Calculated properties

Formula, Space group, Case, experiment, Functional, Remark, Result
SrZrO3, C2/c, "(010) surface, 10.0 Å film", -, HSE12, -, electron affinity 1.21 eV
Mg8SiSn3, Pm-3m, "Ga substituting for Sn, 1 in 6", -, r2SCAN meta-GGA, -, lattice constant a 6.619 Å; mean distance from the doped site to its 8 nearest neighbours 2.786 Å; change in volume per atom -1.669 %
RhCr3S6, No. 148, -, -, DFT (PBEsol), -, lattice constant a 5.741 Å; lattice constant c 16.74 Å
Fe3Ni, Pm-3n, "Pt substituting for Ni, 25% Pt", -, r2SCAN meta-GGA, -, density of states within about 0.4 eV of the Fermi level 0.585 states/eV per atom; spin polarisation near the Fermi level -55.34 %; net spin moment of the cell 36.3 μB; largest spin moment on one atom 2.873 μB
Sr2ZnSb2, Cmc21, "(100) surface, 9.2 Å film", -, DFT-LDA, doubtful: it includes the strain energy of another functional's geometry, surface energy 0.79 J/m²
Nb6WRh, No. 139, "neutral Rh antisite on the Nb site (8-fold site), 32-atom cell, from the pure elements", -, DFT (PBEsol), -, formation energy -0.53 eV
YSc2, No. 164, "Zr atom occupying an Y lattice site, 1 in 9", -, HSE06 hybrid DFT, -, density of states within about 0.4 eV of the Fermi level 1.285 states/eV per atom
tolovkite (IrSbS), -, -, "a = 6.027 Å (tolovkite), density = 10.45 g/cm³ (pyrite type, 298 K, ordered, X-ray density)", HSE06 hybrid DFT, -, lattice constant a 6.035 Å; density 10.46 g/cm³; mean distance to the nearest neighbour 2.463 Å; mean distance from Sb to its 4 nearest neighbours 2.558 Å
HfZrV2S8, C2/m, "sheet, 2 layers", -, DFT-LDA, -, density of states within about 0.2 eV of the Fermi level 0.381 states/eV per atom; spin polarisation near the Fermi level 87.29 %; largest spin moment on one atom 0.946 μB
Pb2CdSSe2(010) slab, No. 44, 8.9 Å film, -, DFT-LDA, -, electron affinity 4.08 eV
InAl2PSb2, P3m1, "(11-20) surface, 4.3 Å film", -, DFT (PBEsol), -, electron affinity 3.74 eV
ordered Hf0.25Zr0.25Ti0.5N, No. 99, -, -, HSE06 hybrid DFT, -, density of states within about 0.4 eV of the Fermi level 0.321 states/eV per atom
NiCu3, P4/mmm, "(110) surface, 3.5 Å film", -, HISS, -, spin polarisation near the Fermi level -4.94 %; largest spin moment on one atom 0.952 μB
Mg5VO6, C2/m, "(010) surface, 9.0 Å film", -, DFT (PBEsol), -, largest spin moment on one atom 1.641 μB
Sr2PdAg, No. 225, -, -, PET-MAD-S 1.6 (machine-learned potential), -, formation energy -0.40 eV per atom
Cd2Zn5S6Se, No. 160, "neutral Se antisite on the Zn site (site 1 of 5), 42-atom cell, from the pure elements", -, r2SCAN+rVV10, -, formation energy 3.81 eV